## AsCl$_2$⁺ formation from gas-phase AsHCl$_2$ (e⁻ + AsHCl$_2$ → AsCl$_2$⁺ + H + 2e⁻)
CCSD(T)//ωB97X-D3(BJ) results
remark: not checked against measurements
thermochemical threshold at 0 K: 11.39 eV

## gas-phase dissociative electron attachment e⁻ + Zr(OMe)3 → Zr(OMe)2 + OCH3⁻
B2GP-PLYP-D3(BJ)//ωB97X-D3(BJ) results
remark: not checked against measurements; a ground state's spin is unsure
thermochemical threshold at 0 K: 3.77 eV

## the gas-phase dissociative ionization e⁻ + NiFCl → NiF⁺ + Cl + 2 e⁻
PBE0-D3(BJ)//ωB97X-D3(BJ) results
remark: not checked against measurements
thermochemical threshold at 0 K: 13.39 eV

## fragmentation of an isolated CuCl(NH$_2$) molecule into CuCl⁻ and NH$_2$ upon electron attachment
B2GP-PLYP-D3(BJ)//ωB97X-D3(BJ) results
remark: not checked against measurements; the double hybrid and the other functionals disagree
thermochemical threshold at 0 K: 0.17 eV

## gas-phase dissociative ionization e⁻ + SnHEt2 → SnEt2⁺ + H + 2 e⁻
ωB97M-V//ωB97X-D3(BJ) results
remark: not checked against measurements
thermochemical threshold at 0 K: 9.37 eV

## gas-phase ion-pair formation e⁻ + SnEt3Cl → SnEt3⁺ + Cl⁻ + e⁻
ωB97M-V//ωB97X-D3(BJ) results
remark: not checked against measurements
thermochemical threshold at 0 K: 6.83 eV

## BH$_2$⁻ + NH$_3$⁺ ion-pair channel of gas-phase BH$_2$(NH$_3$) under electron impact
r2SCAN-D4//ωB97X-D3(BJ) results
remark: not checked against measurements; a ground state's spin is unsure
thermochemical threshold at 0 K: 10.86 eV

## dissociative attachment of a free electron to GaOCl (gas phase, products GaCl⁻ and O)
r2SCAN-D4//ωB97X-D3(BJ) results
remark: not checked against measurements
thermochemical threshold at 0 K: 2.92 eV

## gas-phase dissociative electron attachment e⁻ + LaCl2(SMe) → LaCl2⁻ + SMe
r2SCAN-D4//ωB97X-D3(BJ) results
remark: not checked against measurements
thermochemical threshold at 0 K: 2.42 eV

## the gas-phase dissociative electron attachment e⁻ + SiH3(NH2) → SiH3 + NH2⁻
ωB97M-V//ωB97X-D3(BJ) results
remark: not checked against measurements
thermochemical threshold at 0 K: 3.73 eV

## gas-phase electron-impact dissociative ionization HCNH + e⁻ → CH⁺ + NH + 2e⁻, parent molecule: iminomethyl radical
r2SCAN-D4//ωB97X-D3(BJ) results
remark: not checked against measurements
thermochemical threshold at 0 K: 18.08 eV

## gas-phase dissociative electron attachment e⁻ + Hdmae → NMe2⁻ + CH2CH2OH, parent molecule: 2-dimethylaminoethanol
ωB97M-V//ωB97X-D3(BJ) results
remark: not checked against measurements
thermochemical threshold at 0 K: 2.93 eV